{"formula": "C49 TiSi2", "sg": "Cmcm", "xc": "PW91", "remark": "doubtful: it includes the strain energy of another functional's geometry", "energy relative to the Fddd phase [meV per atom]": -7.64}
{"formula": "anatase-type SnO2", "sg": "I41/amd", "xc": "WC", "remark": "doubtful: it includes the strain energy of another functional's geometry", "energy relative to the Fddd phase [meV per atom]": -396.1}